Calculated properties

EAM (force field) gives trigonal Mo2W (space group P-3m1) (+1.2% biaxial strain in the (0001) plane) an elastic strain energy of 6.740 meV per atom and an average of the two in-plane principal stresses (tension taken as positive) of 5.710 GPa. PET-OMat-S (machine-learned potential) predicts that tetragonal dimolybdenum nitride (+2% biaxial strain in the (110) plane, other dimensions held) has an elastic strain energy of 17.59 meV per atom and an average of the two in-plane principal stresses (tension taken as positive) of 11.10 GPa.